Calculated properties

With ωB97X-D3(BJ), we obtain for gaseous CuCl(vtms)⁻ (doublet, anion of: chloro(vinyltrimethylsilane)copper) a zero-point energy of 4.176 eV.